DFT results

MgNi2SbO6 [R3]; r²SCAN+U; bulk resistivity times mean free path along the axis where the product is largest: 51.6 ×10⁻¹⁶ Ω m²; spin polarisation of the current: 100 %
Ca3Rh4Ga4 [No. 217]; r2SCAN meta-GGA; λ at the reflectance dip: 500 nm; reflectivity at the dip wavelength: 43 %
YMnInBr6 [No. 163]; r²SCAN+U+rVV10; cell volume per atom: 33.5 A^3/atom
keatite (silica) [No. 96]; r²SCAN+SOC; SOC-induced valence-band spin splitting: 0.00 meV; spin splitting Δ_CB: 0.00 meV
CaY3Mg8 [No. 156]; r2SCAN meta-GGA; plasma frequency: 2.83 eV; root-mean-square Fermi velocity: 3.27 ×10⁵ m/s; ρ_0λ product: 21.2 ×10⁻¹⁶ Ω m²; minimum plasma energy ħω_p: 2.40 eV; maximum Drude plasma frequency: 3.02 eV; ρ × λ (best axis): 19.1 ×10⁻¹⁶ Ω m²
Ca2Ir3PtSi4 [No. 115]; r2SCAN meta-GGA; interband contribution to ε_2 at 0.5 eV: 51; interband contribution to ε_2 at 0.75 eV: 60; interband contribution to ε_2 at 1 eV: 48; interband contribution to ε_2 at 1.25 eV: 40; interband contribution to ε_2 at 1.5 eV: 30; interband contribution to ε_2 at 2 eV: 14
LiTlCeSe3 [No. 11]; r²SCAN+rVV10; average Bader volume per Li atom: 3.6 Å³; average Bader volume per Tl atom: 31.2 Å³; average Bader volume per Ce atom: 19.7 Å³; average Bader volume per Se atom: 36.8 Å³
La3AcCu2O8 [No. 99]; r²SCAN shifted to the HSE06 gap; ordinary-ray index of refraction at a wavelength of 589 nm: 2.73; n (E ∥ c, λ = 589 nm): 2.04
KTlOs2O8 [No. 12]; r2SCAN meta-GGA; magnitude of the spin contribution to the osmium magnetic moment in the presence of SOC: 0.29 μB
VRuPd [No. 36], 99Ru Mössbauer parameters; r2SCAN meta-GGA; isomeric shift of ruthenium referred to Ru metal: 0.00 mm/s; e²qQ for Ru: -0.09 mm/s; principal EFG component V_zz at the Ru site: -1.18 ×10²¹ V/m²; Ru quadrupolar asymmetry parameter η_Q: 0.04
Ca6Cu2Si7 [No. 12]; r2SCAN meta-GGA; plasma frequency: 3.31 eV; root-mean-square Fermi velocity: 5.41 ×10⁵ m/s; ρ_0λ product: 27.2 ×10⁻¹⁶ Ω m²; minimum plasma energy ħω_p: 0.94 eV; maximum Drude plasma frequency: 4.28 eV; ρ × λ (best axis): 15.1 ×10⁻¹⁶ Ω m²
LaFeTeO6 [No. 163]; HSE06 hybrid DFT; max. abs. magnetic moment per Fe atom (within atomic spheres): 4.06 μB
C6H10EuN3O11P2 [No. 15]; HSE06 hybrid DFT; calculated lowest direct bandgap: 2.99 eV
CsTl2Bi2Cl9 [P-3m1]; r²SCAN shifted to the HSE06 gap+SOC; ordinary-ray index of refraction at a wavelength of 589 nm: 2.20; n (E ∥ c, λ = 589 nm): 2.24
Ca2ScSbO6 [No. 11]; r2SCAN meta-GGA; 44 component of the elastic stiffness tensor in Voigt notation: 101 GPa; 55 component of the elastic stiffness tensor in Voigt notation: 92.9 GPa; 66 component of the elastic stiffness tensor in Voigt notation: 86.2 GPa; 15 component of the elastic stiffness tensor in Voigt notation: -3.6 GPa; 25 component of the elastic stiffness tensor in Voigt notation: 1.7 GPa; 35 component of the elastic stiffness tensor in Voigt notation: 1.2 GPa
Ba6RhPt2Ag [No. 146]; r2SCAN meta-GGA; Ba 5p PDOS per atom integrated over occupied states: 6.0; occupied Ba 5p band centre relative to E_F: -13.96 eV; Rh 4d PDOS per atom integrated over occupied states: 9.1; occupied Rh 4d band centre relative to E_F: -1.59 eV; Pt 5d PDOS per atom integrated over occupied states: 9.5; occupied Pt 5d band centre relative to E_F: -2.72 eV